Q: What does HSE06 on r2SCAN geometries give for an O atom (bonded to 1 In, 2 Ga and 1 Zn; 3.19 Å from the defect) at an O vacancy holding one H (charge +1; as H on metal; the missing O was bonded to 2 Ga and 2 Zn; nearest metals Zn at 1.6 Å, Zn at 2.2 Å, Ga at 2.3 Å, Ga at 2.6 Å and Ga at 3.5 Å) in a-InGaZnO₄ model prepared by cooling at 3 K/ps (remark: such values missed their lab check; a learned potential made the glass)?
A: The ¹⁷O quadrupolar coupling constant C_Q is -1.80 MHz.